Crystal, System, Method, Remark, "Removal energy (at the easiest site found, with any ligands taken from the surface) [eV]"
initially clean Si(111)-(2×2) adatom–rest-atom surface after adsorption of 1.3 Br atoms per nm², "removal of one surface atom as SiBr(g), 1.53 nm² slab cell", HSE06//r²SCAN+rVV10, not checked against measurements; an upper bound, 5.86
"Ir(100) surface carrying 6.8 adsorbed nitrogen atoms per nm², with no termination before adsorption", "removal of one surface atom as Ir(g), 1.18 nm² slab cell", r²SCAN+rVV10, not checked against measurements; an upper bound, 8.19
"Nb(110) surface carrying 6.5 adsorbed fluorine atoms per nm², with no termination before adsorption", "removal of one surface atom as NbF3(g), 0.92 nm² slab cell", RPBE//r²SCAN+rVV10, not checked against measurements; an upper bound, 5.77
"initially bare NiSi(010), in the setting Pnma, whose b is the shortest axis, after adsorbing 7.1 O per nm²", "removal of one surface atom as NiO(g), 1.13 nm² cell", r²SCAN+rVV10, "not checked against measurements; a rebuilt layer, which a real surface needn't reach; an upper bound; the starting surface has a lower form", 8.75
"4H-SiC(000-1), with one H on each top C atom, after adsorbing 1.0 HCl per nm²", "removal of one surface atom as SiCl(g), 0.98 nm² cell", HSE06//r²SCAN+rVV10, "not checked against measurements; a rebuilt layer, which a real surface needn't reach; an upper bound; on the hexagonally stacked one of this polytype's two terraces", 8.83
"Pd(111) surface carrying 5.1 adsorbed bromine atoms per nm², with no termination before adsorption", "removal of one surface atom as PdBr2(g), 0.79 nm² slab cell", rev-vdW-DF2//r²SCAN+rVV10, not checked against measurements; an upper bound; its electronic state is in doubt; r2SCAN+rVV10's magnetism here may be an artefact, 5.55
"amorphous Si2N2O with 1.7 NH2, 3.4 OH and 3.4 NH per nm², after adsorbing 0.8 HF per nm²", "removal of one surface atom as H2O(g), 1.18 nm² cell", r²SCAN+rVV10, "not checked against measurements; a rebuilt layer, which a real surface needn't reach; an upper bound; one patch of a glass that a learned potential made; the starting surface has a lower form", 3.72
"diamond(111), with one H on each top C atom, after replacing 9.1 H per nm² by Cl", "removal of one surface atom as CCl2(g), 0.88 nm² slab cell", r²SCAN+rVV10, not checked against measurements; an upper bound, 7.28
"(0001)-oriented GaN with NH2 (θ = 0.75) and NH3 (θ = 0.25) preadsorbed on separate top Ga atoms, plus HF adsorbed at an areal density of 3.8 × 10¹⁴ cm⁻²", "removal of one surface atom as GaF3(g), 1.05 nm² slab cell", r²SCAN+rVV10, not checked against measurements; an upper bound; the polar slab has an unscreened field, 7.30
"Au(111) surface carrying 6.9 adsorbed oxygen atoms per nm², with no termination before adsorption", "removal of one surface atom as Au(g), 0.87 nm² slab cell", RPBE//r²SCAN+rVV10, "not checked against measurements; a rebuilt layer, which a real surface needn't reach; an upper bound", 3.02
"hydroxylated α-Al2O3(1-102), with 4.1 terminal OH and 4.1 bridging OH per nm², after adsorbing 3.3 HF per nm²", "removal of one surface atom as H2O(g), 1.22 nm² cell", rev-vdW-DF2//r²SCAN+rVV10, not checked against measurements; an upper bound; the starting surface has a lower form, 1.57
MoS2 monolayer with an Cl adatom density of 8.6 nm⁻², "removal of one surface atom as MoCl5(g), 1.40 nm² slab cell", HSE06//r²SCAN+rVV10, "not checked against measurements; a rebuilt layer, which a real surface needn't reach; an upper bound; its electronic state is in doubt", 0.49
Cl/GaAs(110) with 3.0 Cl atoms nm⁻² adsorbed on the originally clean surface, "removal of one surface atom as GaCl3(g), 1.35 nm² slab cell", r²SCAN+rVV10, "not checked against measurements; a rebuilt layer, which a real surface needn't reach; an upper bound", 4.52
restructured form of adsorbate-free C54-TiSi2(001) after adsorbing 7.7 Cl per nm², "removal of one surface atom as TiCl(g), 1.57 nm² slab cell", rev-vdW-DF2//r²SCAN+rVV10, "not checked against measurements; a rebuilt layer, which a real surface needn't reach; an upper bound", 5.65
F/HfN(100) with 9.8 F atoms nm⁻² adsorbed on the originally clean surface, "removal of one surface atom as HfF4(g), 0.81 nm² slab cell", RPBE//r²SCAN+rVV10, "not checked against measurements; a rebuilt layer, which a real surface needn't reach; an upper bound; r2SCAN+rVV10's magnetism here may be an artefact", 2.25
asymmetric-dimer Si0.5Ge0.5(100)-p(2×2) dosed from the pristine state to 19.6 adsorbed O per nm², "removal of one surface atom as Si(g), 1.23 nm² slab cell", HSE06//r²SCAN+rVV10, "not checked against measurements; a rebuilt layer, which a real surface needn't reach; an upper bound; one random arrangement of the alloy", 7.95
"(0001) surface of α-quartz SiO2 at 9.7 F nm⁻², after substitution of 1.4 O nm⁻² by 2 F apiece", "removal of one surface atom as SiF4(g), 1.44 nm² slab cell", RPBE//r²SCAN+rVV10, not checked against measurements; an upper bound, 0.87
"initially bare cubic TaN(100) after substitution of 10.4 N per nm², each by 2 O", "removal of one surface atom as NO(g), 0.77 nm² slab cell", rev-vdW-DF2//r²SCAN+rVV10, "not checked against measurements; a rebuilt layer, which a real surface needn't reach; an upper bound; r2SCAN+rVV10's magnetism here may be an artefact; the slab may be too thin; the starting surface has a lower form", 8.64
monolayer H-terminated Ge(111) (one H per top Ge atom) after uptake of a further 9.6 H atoms per nm², "removal of one surface atom as GeH2(g), 1.25 nm² slab cell", HSE06//r²SCAN+rVV10, "not checked against measurements; a rebuilt layer, which a real surface needn't reach; an upper bound", 2.05
"fluorinated m-HfO2(001) [7.6 bridging F nm⁻², 3.8 O nm⁻² → 2 F each]", "removal of one surface atom as HfF4(g), 1.05 nm² slab cell", rev-vdW-DF2//r²SCAN+rVV10, not checked against measurements; an upper bound; the starting surface has a lower form, 3.87
"initially bare Rh(100), after adsorbing 0.9 I per nm²", "removal of one surface atom as Rh(g), 1.15 nm² cell", r²SCAN+rVV10, not checked against measurements; an upper bound; its electronic state is in doubt, 6.52
"fluorinated MgO(111) surface, 13.1 bridge-bonded F per nm², carrying 6.6 adsorbed HF per nm²", "removal of one surface atom as MgF2(g), 0.92 nm² slab cell", r²SCAN+rVV10, "not checked against measurements; a rebuilt layer, which a real surface needn't reach; an upper bound", 4.79
"β-Si3N4(0001) with 6.0 OH and 6.0 NH per nm², after adsorbing 5.3 HF per nm²", "removal of one surface atom as NH3(g), 1.50 nm² slab cell", HSE06//r²SCAN+rVV10, "not checked against measurements; a rebuilt layer, which a real surface needn't reach; an upper bound; the starting surface has a lower form", 0.52
"(-111) surface of monoclinic ZrO2, bare at first, after ligand exchange of 6.8 O per nm² at a ratio of 2 Br per O", "removal of one surface atom as ZrBr4(g), 1.33 nm² slab cell", HSE06//r²SCAN+rVV10, "not checked against measurements; a rebuilt layer, which a real surface needn't reach; an upper bound", -0.22
"initially bare Ag(100), after adsorbing 6.0 O per nm²", "removal of one surface atom as Ag(g), 1.33 nm² cell", r²SCAN+rVV10, not checked against measurements; an upper bound, 3.42
"initially bare monoclinic WO3(001), after adsorbing 3.7 HBr per nm²", "removal of one surface atom as H2O(g), 1.08 nm² cell", HSE06//r²SCAN+rVV10, not checked against measurements; an upper bound, 1.93
"(0001)-oriented AlN with NH2 (θ = 0.75) and NH3 (θ = 0.25) preadsorbed on separate top Al atoms, plus HCl adsorbed at an areal density of 4.0 × 10¹⁴ cm⁻²", "removal of one surface atom as AlCl3(g), 1.00 nm² slab cell", rev-vdW-DF2//r²SCAN+rVV10, not checked against measurements; an upper bound; the polar slab has an unscreened field, 6.99
"tetragonal SrTiO3(001) surface with SrO termination, bare to begin with, plus 5.0 adsorbed HF per nm²", "removal of one surface atom as SrF2(g), 1.21 nm² slab cell", rev-vdW-DF2//r²SCAN+rVV10, "not checked against measurements; a rebuilt layer, which a real surface needn't reach; an upper bound", 4.02
"initially bare NbN(100), after replacing 5.2 N per nm² by 3 F each", "removal of one surface atom as NbF2(g), 0.78 nm² cell", r²SCAN+rVV10, "not checked against measurements; a rebuilt layer, which a real surface needn't reach; an upper bound; the slab may be too thin", 5.30
"Mo(211) surface carrying 2.1 adsorbed bromine atoms per nm², with no termination before adsorption", "removal of one surface atom as Mo(g), 0.97 nm² slab cell", RPBE//r²SCAN+rVV10, not checked against measurements; an upper bound; its electronic state is in doubt; r2SCAN+rVV10's magnetism here may be an artefact, 6.73
originally adsorbate-free amorphous InGaZnO4 following an uptake of 7.7 HBr per nm², "removal of one surface atom as ZnBr2(g), 1.16 nm² slab cell", HSE06//r²SCAN+rVV10, "not checked against measurements; a rebuilt layer, which a real surface needn't reach; an upper bound; one patch of a glass that a learned potential made", 1.01
"Cu(100) surface carrying 15.8 adsorbed fluorine atoms per nm², with no termination before adsorption", "removal of one surface atom as CuF2(g), 1.01 nm² slab cell", r²SCAN+rVV10, "not checked against measurements; a rebuilt layer, which a real surface needn't reach; an upper bound", 3.02